Simulation summary

Compound & Symmetry & Theory & net magnetization [μ_B/atom] \\
\hline
Y$_{2}$AgTl & Fm$\bar{3}$m, cubic & DFT (r2SCAN) & 0.00 \\
Sr$_{16}$Zn$_{7}$PbP$_{16}$ & P1, triclinic & HSEsol & 0.00 \\
AgInSe$_{2}$ & R$\bar{3}$m, rhombohedral & DFT (r2SCAN) & 0.00 \\
Lu$_{4}$SiS$_{3}$ & I4/mmm, tetragonal & r2SCAN+rVV10 & 0.00 \\
BaHgSe$_{2}$ & Pmc2$_{1}$, orthorhombic & r2SCAN+rVV10 & 0.00 \\
CaSn$_{2}$As$_{2}$ & R$\bar{3}$m, rhombohedral & r2SCAN+rVV10 & 0.00 \\
Y2Ir2Al & Immm & DFT-LDA & 0.00 \\
CeNi$_{5}$B$_{2}$ & Immm, orthorhombic & DFT (r2SCAN) & 0.00 \\